1,3-dimethylimidazol-2-ylidene adsorbed on hydroxylated monoclinic ZrO2(-111), with 4.5 bridging OH per nm², molecularly adsorbed at 0.75 per nm² by r²SCAN+rVV10 (remark: a bond of the surface opens) -> shortest bond from adsorbate C to surface Zr 2.49 Å, largest change in C-N bond length on adsorption 0.011 Å